Calculated properties

Within PBEsol+D3, LiRbTeCl₆ (P312, #149) (remark: doubtful: it relaxed to a cell whose proportions differ from the given one's by over 8%) is found to have an electron band mass of 1.06 m_e.
Within HSE03, Ge9Si (I-4) is found to have an electron band mass of 0.12 m_e.